First-principles data

When LaB3O6 in C2/c is calculated with r2SCANh, the computed bandgap energy is 6.92 eV.

When BaBS3 in P21/c is calculated with r²SCAN, the computed bandgap energy is 3.04 eV.